Computed values

Compound; Symmetry; System; Theory; Remark; Result
Mo₂TlScO₈; P3̄m1; +2.4% uniaxial strain along [0001]; DFT-PBEsol; doubtful; directional harmonic mean hole mass ⟨1/m_h*⟩⁻¹ 1.686 m_0
AgCa₂Ge; Amm2; -; DFT-PBEsol; -; "cell parameter a 4.569 Å; unit cell dimension b 3.875 Å; lattice parameter c 11.20 Å; mass per unit volume 4.364 g/cm³; mean NN distance 2.922 Å"